DFT results

Crystal	Symmetry	Functional	Hyperbolic bandwidth [eV]	Mean ε2 over 800–2500 nm (interband only, no Drude term)
Sc2AuAl3	R-3m	r2SCAN	0.00	30